DFT results

According to r2SCAN, tetragonal As5 Ga1 In4(100) (I-4) (19.0 Å film) has a VBM depth below vacuum of 4.8 eV.
According to r2SCAN, monoclinic Br2 O2 Pb4 S1 (C2/m) has a ΔE_f of -1.2 eV per atom.
At the r2SCAN+rVV10 level, the (0001) surface of MgMn2F6 (R-3) (10.1 Å film) shows an electron affinity χ of 3.1 eV.
At the PBEsol level, the Va_{N}^0 defect (site 3 of 3) in orthorhombic C2 N3 Nb4 V1 (Amm2) (50-atom cell) shows a mean density of states in a window of roughly ±0.4 eV centred on E_F of 0.484 states/eV per atom.
According to PBEsol, tetragonal Cr5 Ge2 Mo1 (P-4m2) has a mean density of states in a window of roughly ±0.4 eV centred on E_F of 0.746 states/eV per atom and an excess enthalpy over a mechanical mixture of Pm-3n Cr3Ge and Pm-3n Mo3Ge of 35.4 meV atom⁻¹.
At the PBEsol level, tetragonal Pt1 Rh1(100) (P4/nmm) (10.9 Å film) shows a surface energy of 2.6 J m⁻².
According to PBEsol, tetragonal Ba2 Se1 Te1 (P4/mmm) has a volume of 39 Å3/atom.
At the r2SCAN level, orthorhombic Al1 In3 O4 (Amm2) shows an Al–neighbour distance averaged over the 4 closest atoms of 1.887 Å.
According to LDA, rhombohedral Fe6 Ge4 Zr1(0001) (R-3m) (6.6 Å film) (remark: not the ground state) has a maximum site-projected spin moment of 2.662 μ_B.
At the r2SCAN level, orthorhombic La2 S1 Te2(110) (Cmc21) (8.7 Å film) shows a VBM depth below vacuum of 5.1 eV.
According to r2SCAN, triclinic Fr1 Ga1 S1 Se1(110) (P-1) (10.6 Å film) has an electron affinity χ of 2.2 eV.
According to r2SCAN, orthorhombic Rh6 Sc5 Zr1(010) (Cmmm) (20.2 Å film) has a mean density of states in a window of roughly ±0.2 eV centred on E_F of 0.547 states/eV per atom.
According to rSCAN, cubic Ga4 Mn1 O8 Zn1 (F-43m) (remark: doubtful: it includes the strain energy of another functional's geometry) has a ΔE_f of -2.1 eV per atom.
According to HSE06+D3, monoclinic As3 Sb5 Se12 (Pm) has an excess enthalpy over a mechanical mixture of Pnma Sb2Se3 and Pnma As2Se3 of 12.13 meV atom⁻¹.
According to HSE06, tetragonal Al1 Nb2 Ta1(110) (P4/mmm) (7.2 Å film) has a calculated band-gap energy of 0.0 eV.
According to r2SCAN, Na substituting for Ge in rutile GeO2 (P42/mnm) (1 in 16) has a net spin magnetization integrated over the cell of 2.921 μ_B and a maximum site-projected spin moment of 0.416 μ_B.
According to LDA, a neutral U-on-Fe antisite (site 2 of 2) in UFe8Al4 (C2/m) (26-atom cell, from the pure elements) (remark: doubtful: it includes the strain energy of another functional's geometry) has a ΔE_f of -1.5 eV.
According to r2SCAN+SOC, the Ge_{Ga} defect in tetragonal Cu1 Ga2 Ta1 (P4/mmm) (1 in 16) has a mean density of states in a window of roughly ±0.4 eV centred on E_F of 0.235 states/eV per atom.
At the PBEsol+U level, the Ni_{Zn} defect in orthorhombic Cd1 Mg1 O4 Zn2 (Amm2) (1 in 8) shows a net spin magnetization integrated over the cell of 2 μ_B and a maximum site-projected spin moment of 1.752 μ_B.
At the optB88-vdW level, orthorhombic Mo3 Se6 Te2 W1 (Pmm2) shows a calculated largest spacing between adjacent energy levels near the Fermi level of 0.675 eV and a calculated HOMO-LUMO gap of 0.675 eV.
At the rev-vdW-DF2 level, a (001) film of Pd4 W1 (about 8 Å thick, with Pt for the outermost Pd) shows a mean density of states in a window of roughly ±0.2 eV centred on E_F of 0.842 states/eV per atom.
At the r2SCAN level, a (110) film of TiNb (about 14 Å thick, with Fe for the outermost Nb) (remark: doubtful) shows a mean density of states in a window of roughly ±0.2 eV centred on E_F of 1.427 states/eV per atom, a spin polarization near E_F of -11.07 % and a maximum site-projected spin moment of 2.387 μ_B.
At the r2SCAN level, the (10-10) surface of MoNi5 (P-62m) (15.1 Å film) shows a ⟨d_NN⟩ of 2.450 Å, a height difference between the highest and lowest nuclei in the film of 13.78 Å and a minimum interatomic distance of 2.387 Å.
According to r2SCAN, orthorhombic Fe5 Hf6 Ni1 (Immm) has a K_0 of 178 GPa.